compound  symmetry  functional  remark  SiGeC₂–SnGeC₂ mixing energy (P4̄m2 endmembers as reference) [meV/atom]
orthorhombic ordered Sn₀.₂₅Si₀.₂₅Ge₀.₅C  #24  r2SCAN+D3(BJ)-ATM  doubtful: it includes the strain energy of another functional's geometry  6.432